crystal	space group	case	theory	remark	result
substitutional Pd atom in the top layer of Ta(110)	-	-	RPBE on rescaled rev-vdW-DF2 geometries	the same calculation in rev-vdW-DF2 missed its lab check on pure metals	substitution energy of Pd for Ta relative to bulk Pd and bulk Ta -1.16 eV; segregation energy relative to the equivalent site 4.6 Å below the surface (negative if this site is favored) -0.44 eV
(10-10) surface of GaN with one NH2 group bound to each outermost gallium atom and one hydrogen atom to each outermost nitrogen atom	-	O atom (bonded to Mo; accepting an H bond from N; one of 2 alike) of intact adsorbed MoO2Cl2, surface coverage 1.01 nm⁻²	r2SCAN on r2SCAN+rVV10 geometries	less sure, as electrons probably drifted into a level that the hole pulls down	Bader atomic charge q(O) in the core-hole final state, hole charge counted -0.59 e; ΔN_Bader of the adsorbate (core-hole state minus ground state, overestimates charge transfer) 0.23
otherwise H-covered diamond(001)-2×1	-	reaction NH3(g) → NH2* + H* (dissociative adsorption) at the two atoms of one dimer (bare C and bare C), 1.01 nm² cell	r2SCAN+rVV10	-	transition-state interatomic distance of the N–C bond made in the reaction 1.95 angstrom; transition-state interatomic distance of the H–C bond made in the reaction 2.51 angstrom; R(N-H) in the transition-state geometry, bond broken 1.02 angstrom; lower bound on the size of the imaginary frequency along the reaction coordinate at the TS 299 cm-1
AlSb	F-43m	Si on Sb's site at the Sb core of the 30° Shockley partial, Burgers vector 1/6⟨112⟩, line along ⟨110⟩, glide plane (111), core structure: glide set, with its core atoms paired along the line, one defect per 17.5 Å of line	HSE06 on r2SCAN geometries	the same calculation in r2SCAN missed its lab check in Si; includes the potential of a charged line, which depends on the cell	binding energy to the dislocation in charge state -1 (positive = attractive) 0.40 eV
amorphous In-Ga-Zn-O (In:Ga:Zn = 10:1:1)	-	In atom (neighbours O at 2.08, 2.14, 2.24 and 2.28 Å; H at 1.87 Å; nearest metal In at 3.12 Å; 1.87 Å from the defect) at an O vacancy holding one H (charge +1; as H on metal; the missing O was bonded to 3 In and 1 Zn; nearest metals In at 2.2 Å, In at 2.3 Å, Zn at 2.7 Å, In at 2.7 Å and Zn at 3.6 Å)	HSE06 ΔSCF on r2SCAN geometries	not checked against measurements; a learned potential made the glass; without the cell's charged background, about 0.2 eV higher per unit of positive charge	In 3d core-level binding energy shift relative to the In average in the defect-free film 0.60 eV
amorphous InGaZnO4 surface at a coverage of 6.9 OH per nm²	-	N atom (in C10H31N5Ta; bonded to 2 C and Ta, and to Ga of the surface) of reacted Ta(NMe2)5 (turned into C10H31N5Ta (with H from the slab, on Ga and O)), surface coverage 0.86 nm⁻²	HSE06 ΔSCF on r2SCAN+rVV10 geometries	not checked against measurements; one small patch, and a learned potential made the glass; the surface is metastable, as it has a lower form; other products may be lower	ΔBE(N 1s) referenced to N with 2 C neighbors and one Ta neighbor in gaseous Ta(NMe2)5, 5-atom average 0.60 eV
tetragonal HfO2	-	Ni on the Hf site (Ni_Hf)	r2SCAN meta-GGA	-	number of unpaired electrons in the -4 charge state 0.0; Ni site-projected magnetic moment inside the PAW augmentation sphere, defect charge +6 0.09 Bohr magnetons; Ni site-projected magnetic moment inside the PAW augmentation sphere, defect charge +5 0.02 Bohr magnetons; Ni site-projected magnetic moment inside the PAW augmentation sphere, defect charge -1 1.99 Bohr magnetons; Ni site-projected magnetic moment inside the PAW augmentation sphere, defect charge -2 1.69 Bohr magnetons; Ni site-projected magnetic moment inside the PAW augmentation sphere, defect charge -3 0.94 Bohr magnetons
Ir(100) bearing a Cp adlayer	-	in-plane cell area 1.86 nm²	RPBE//rev-vdW-DF2	not checked against measurements; a forced packing, past saturation	average formation energy per adsorbate at a coverage of 3.8 nm⁻², relative to gas-phase CH4 and H2 6.13 eV; average formation energy per adsorbate at a coverage of 4.3 nm⁻², relative to gas-phase CH4 and H2 6.57 eV; average formation energy per adsorbate at a coverage of 4.8 nm⁻², relative to gas-phase CH4 and H2 7.05 eV
gas-phase DEA of Mn(OH)(hfac) releasing the hfac⁻ anion and neutral Mn(OH)	-	hfac: hexafluoroacetylacetonato	PBE0-D3(BJ)//ωB97X-D3(BJ)	not checked against measurements	thermodynamic threshold (T = 0 K) 0.62 eV
the aqueous equilibrium [Rh(NH3)5(H2O)]³⁺ + NH3 ⇌ [Rh(NH3)6]³⁺ + H2O	-	-	ωB97M-V/SMD//B3LYP-D4 with 12 explicit outer waters plus a DLPNO-CCSD(T) correction found without them	the same calculation in ωB97M-V/SMD missed its lab check; the method's mean absolute error on like measurements is 2.3 log units	binding constant expressed as log10 K at 25 °C 7.2
amorphous Zr2Al2O7	-	one N2 molecule	r2SCAN+rVV10	not checked against measurements; a learned potential made the glass; for the intact gas, which may also react with the glass; in some cells the gas is partly an ion, which semilocal DFT favours, or one of the path's saddles is unconfirmed, so the barrier may be too low, or a lower path may be missing, or the barrier is only a lower bound for its path	median percolation barrier for permeation through 5 glass cells, each measured from the free gas 4.97 eV; zero-point-corrected permeation barrier (maximum along the most favorable pathway through the glass, referenced to the isolated gas-phase species, median of 5 simulation cells) 5.05 eV; migration barrier from the lowest-energy site to the highest saddle point on the most favorable path through the glass, median across 5 simulation cells 3.76 eV; median ZPE-corrected diffusion barrier over 5 cells, from the most stable site to the highest point of the easiest path through the amorphous network 3.77 eV
oxygen interstitial close to the amorphous Al2O3/amorphous InGaZnO4 interface	-	located 0.5 Å inside the amorphous InGaZnO4 layer from interface 2, coordinated by 1 O + 1 Zn at charge +2 and by 1 Al + 2 In + 1 Zn at charge -2	HISS	one site in one model; a metastable level in HSE06; the glass itself may hold the carrier; not converged with the cell's size; its depth differs with its charge; the same calculation in HSE06 missed its lab check	ε(0/-1) − E_VBM, a-InGaZnO4 2.59 eV
gaseous Ni(O2CH)2	-	name: bis(formato)nickel	binary-encounter-Bethe (BEB) theory on G0W0 levels//ωB97X-D3(BJ)	not checked against measurements; a ground state's spin is unsure	total electron ionization cross section at 100 eV 13.0 Å²; total electron ionization cross section at 200 eV 11.7 Å²; total electron ionization cross section at 500 eV 7.73 Å²; total electron ionization cross section at 1000 eV 4.94 Å²
unsupported (101) thin film of I41/amd anatase TiO2 with a thickness of 6 metal-atom layers	-	2×1 lateral cell (39 Å²), no adsorbates, 1 substitutional Zr at Ti sites, dopants in the subsurface cation layer	LDA on r2SCAN+rVV10 geometries	not checked against measurements	solution energy (taking up monoclinic ZrO2 and giving off rutile TiO2) 0.525 eV per Zr; doping-induced shift of the dopant-side vacuum level relative to the far-side vacuum level 0.08 eV
MeOH adsorbed on α-cristobalite SiO2(101) with 4.9 Si-H per nm²	-	coverage 0.61 × 10¹⁴ cm⁻², molecular state	RPBE-D3//r2SCAN+rVV10	not checked against measurements	adsorption energy E_ads (negative = exothermic) -0.28 eV
interfacial N dangling bond backed by two Si and one Ga, with F added, in Si3N4 on the polar faces of GaN	-	1.1 Å deep in a-Si3N4 on Ga-face GaN (0001), interface 1	HISS	one site in one model; a lower structure may be missing; the passivant doesn't stay bonded at the defect; the defect moves or rebonds away from this site; the same calculation in HSE06 missed its lab check	ε(-1/-2) − E_VBM, GaN 2.25 eV